Simulation summary

Task: estimate the r2SCAN on HSE06 geometries result for Y on Al's site next to a vacancy of N in wurtzite AlN (P63mc) (charge -2, spin 1/2, about Cs symmetry, nucleus: Al with 3 N at 1.93 to 1.98 Å, 2.8 Å from the atom with the most spin) (remark: the isotropic part lacks core polarization).
Answer: isotropic ²⁷Al HFCC -73.8 MHz and ²⁷Al anisotropic hyperfine constant b (A∥ = a + 2b) -4.61 MHz